Calculated properties

With HSE06 with spin–orbit coupling, we obtain for hole transport in alpha-germanium selenide a Seebeck coefficient at 900 K (doping 1e+18 per cm³) of 698 μV/K, a Seebeck coefficient at 900 K (doping 1e+19 per cm³) of 507 μV/K, a Seebeck coefficient at 900 K (doping 1e+20 per cm³) of 312 μV/K and a Seebeck coefficient at 900 K (doping 1e+21 per cm³) of 132 μV/K.

With r²SCAN with spin–orbit coupling, we obtain for electrons in ZnInGaO4 in R3m a Seebeck coefficient at 900 K (doping 1e+18 per cm³) of -449 μV/K, a Seebeck coefficient at 900 K (doping 1e+19 per cm³) of -256 μV/K and a Seebeck coefficient at 900 K (doping 1e+20 per cm³) of -97 μV/K.

With HSE06 with spin–orbit coupling, we obtain for holes in Ba3Sc4O9 in R-3m a Seebeck coefficient at 900 K (doping 1e+18 per cm³) of 765 μV/K, a Seebeck coefficient at 900 K (doping 1e+19 per cm³) of 567 μV/K, a Seebeck coefficient at 900 K (doping 1e+20 per cm³) of 373 μV/K and a Seebeck coefficient at 900 K (doping 1e+21 per cm³) of 206 μV/K.

With HSE06 with spin–orbit coupling, we obtain for hole transport in cervantite (antimony tetroxide) a Seebeck coefficient at 900 K (doping 1e+18 per cm³) of 767 μV/K, a Seebeck coefficient at 900 K (doping 1e+19 per cm³) of 569 μV/K, a Seebeck coefficient at 900 K (doping 1e+20 per cm³) of 371 μV/K and a Seebeck coefficient at 900 K (doping 1e+21 per cm³) of 179 μV/K.

Calculations on hole transport in paraelectric lithium niobate with HSE06 with spin–orbit coupling yield a Seebeck coefficient at 900 K (doping 1e+18 per cm³) of 899 μV/K, a Seebeck coefficient at 900 K (doping 1e+19 per cm³) of 701 μV/K, a Seebeck coefficient at 900 K (doping 1e+20 per cm³) of 503 μV/K and a Seebeck coefficient at 900 K (doping 1e+21 per cm³) of 308 μV/K.

Calculations on holes in Zn2SiO5 in Imm2 with r²SCAN with spin–orbit coupling (remark: The holes are so heavy that they may hop rather than move in bands, which the calculation assumes) yield a Seebeck coefficient at 900 K (doping 1e+18 per cm³) of 794 μV/K, a Seebeck coefficient at 900 K (doping 1e+19 per cm³) of 595 μV/K, a Seebeck coefficient at 900 K (doping 1e+20 per cm³) of 396 μV/K and a Seebeck coefficient at 900 K (doping 1e+21 per cm³) of 190 μV/K.

With r²SCAN with spin–orbit coupling, we obtain for hole transport in trigonal BaTaSbO$_{6}$ in P-31c a Seebeck coefficient at 900 K (doping 1e+18 per cm³) of 827 μV/K, a Seebeck coefficient at 900 K (doping 1e+19 per cm³) of 629 μV/K, a Seebeck coefficient at 900 K (doping 1e+20 per cm³) of 431 μV/K and a Seebeck coefficient at 900 K (doping 1e+21 per cm³) of 239 μV/K.

Calculations on hole transport in trigonal Mg$_{2}$SnF$_{6}$ in P-31m with r²SCAN with spin–orbit coupling yield a Seebeck coefficient at 900 K (doping 1e+18 per cm³) of 767 μV/K, a Seebeck coefficient at 900 K (doping 1e+19 per cm³) of 569 μV/K, a Seebeck coefficient at 900 K (doping 1e+20 per cm³) of 372 μV/K and a Seebeck coefficient at 900 K (doping 1e+21 per cm³) of 187 μV/K.

Calculations on holes in LiBO2 in I-42d with r²SCAN with spin–orbit coupling yield a Seebeck coefficient at 900 K (doping 1e+18 per cm³) of 876 μV/K, a Seebeck coefficient at 900 K (doping 1e+19 per cm³) of 677 μV/K, a Seebeck coefficient at 900 K (doping 1e+20 per cm³) of 480 μV/K and a Seebeck coefficient at 900 K (doping 1e+21 per cm³) of 286 μV/K.

Calculations on hole transport in orthorhombic Ag$_{2}$BO$_{2}$F in Cmcm with HSE06 with spin–orbit coupling yield a Seebeck coefficient at 900 K (doping 1e+18 per cm³) of 769 μV/K, a Seebeck coefficient at 900 K (doping 1e+19 per cm³) of 571 μV/K, a Seebeck coefficient at 900 K (doping 1e+20 per cm³) of 372 μV/K and a Seebeck coefficient at 900 K (doping 1e+21 per cm³) of 173 μV/K.

With HSE06 with spin–orbit coupling, we obtain for mobile electrons in monoclinic Ca$_{2}$SnO$_{2}$S$_{2}$ in C2/m a Seebeck coefficient at 900 K (doping 1e+18 per cm³) of -737 μV/K, a Seebeck coefficient at 900 K (doping 1e+19 per cm³) of -539 μV/K, a Seebeck coefficient at 900 K (doping 1e+20 per cm³) of -341 μV/K and a Seebeck coefficient at 900 K (doping 1e+21 per cm³) of -148 μV/K.

With HSE06 with spin–orbit coupling, we obtain for mobile electrons in triclinic Sr$_{4}$Hf$_{3}$ZrO$_{12}$ in P-1 a Seebeck coefficient at 900 K (doping 1e+18 per cm³) of -690 μV/K, a Seebeck coefficient at 900 K (doping 1e+19 per cm³) of -492 μV/K, a Seebeck coefficient at 900 K (doping 1e+20 per cm³) of -301 μV/K and a Seebeck coefficient at 900 K (doping 1e+21 per cm³) of -136 μV/K.